RPBE-D3//r2SCAN+rVV10 gives H₂O₂ on fully dehydroxylated α-quartz SiO₂(0001), closed by siloxane bridges (non-dissociative adsorption, θ = 0.70 nm⁻²) (remark: not checked against measurements) an adsorption energy (negative if bound) of -0.26 eV.